strontium cerate (P3m1); r2SCAN meta-GGA (remark: without LO-TO splitting); highest Γ-point phonon frequency 518 cm⁻¹
Ca2 O6 Sn1 V1 (P4/mmm); PET-OMat-S (machine-learned potential) (remark: without LO-TO splitting); highest Γ-point phonon frequency 800 cm⁻¹
ordered CdS0.5Se0.5 (P3m1), +2.25% biaxial strain parallel to (0001); PBE+D3(BJ) (remark: without LO-TO splitting); highest Γ-point phonon frequency 255 cm⁻¹
Al1 B1 N1 Sb1 (P-6m2); r²SCAN+D3(BJ) (remark: without LO-TO splitting); highest Γ-point phonon frequency 948 cm⁻¹
As1 In4 P2 Sb1 (P-4m2), +1.5% biaxial strain parallel to (001); GGA-PBEsol (remark: without LO-TO splitting); highest Γ-point phonon frequency 294 cm⁻¹
CsSbF6 (R-3); GGA-PBEsol (remark: without LO-TO splitting); highest Γ-point phonon frequency 631 cm⁻¹
C1 N2 Ti3 (P-3m1), (0001) biaxial strain, ε∥ = +1.5%, ε⊥ = 0; GGA-PBE (remark: without LO-TO splitting); highest Γ-point phonon frequency 617 cm⁻¹
Cd1 S1 Sn1 Te1 (R3m); PET-OMat-S (machine-learned potential) (remark: without LO-TO splitting); highest Γ-point phonon frequency 215 cm⁻¹